Computed values

crystal	space group	system	theory	remark	result
the CsCl-type NiAl(110) / 6 atomic planes of Ta-terminated anti-CdI2-type Ta2N(0001) / CsCl-type NiAl(110) junction	-	listed from the bottom up, matched at 8:11:8 surface cells, strained by up to 3.2%, each crystal's close-packed rows turned from the last one's by 8° then 8°	RPBE	the same calculation in r2SCAN missed its lab check; an idealized interface	work of adhesion (between the Ta2N and the upper NiAl) 3.35 J/m²
SiCl$_4$/δ-Ni$_2$Si(100) (Ni-terminated, axes b < a < c)	-	-	rev-vdW-DF2	-	zero-point energy change on adsorption 0.02 eV; net Bader charge on the adsorbate -0.03 e; work function change on adsorption (one adsorbate per 1.05 nm²) -0.71 eV; highest harmonic wavenumber of the adsorbate 603 cm-1
the aqueous cleavage of the W-O bond of WO2(OH)-OWO2OH (a cluster model of WO3) by H2O2 (keeping its O-O bond)	-	3 further explicit waters, etchant at 1 mol/L, a path on which the metal first binds the new group	ωB97M-V/SMD//B3LYP-D4	this method missed its lab check; the change with temperature is unreliable; a lower path may exist; the metal has fewer neighbors than in many solids, so may react far more easily than its film; the metal may hold too few waters; ωB97M-V's barriers on metals are below measured ones; forms with a further bridge, which can be much lower, were left out	Gibbs energy barrier at 80 °C (largest rise from the reactants or any minimum reached first) 67.7 kJ/mol; log10 of the Eyring rate per bond in s⁻¹ (80 °C, 1 mol/L of etchant) 2.9
InGaZnO$_4$	P2/m	pair made of a missing Ga atom and substitutional W on the In site, with its cations ordered, in its lowest form at each charge	DFT-HSE06	the supercell may bias an open shell's anisotropy; not checked against measurements	slope of the formation energy with tensile biaxial strain in the (001) plane (charge +2, Fermi level at the valence band top) 120 meV/%; slope of the formation energy with tensile strain under uniaxial stress along [100] (charge +2, Fermi level at the valence band top) 37 meV/%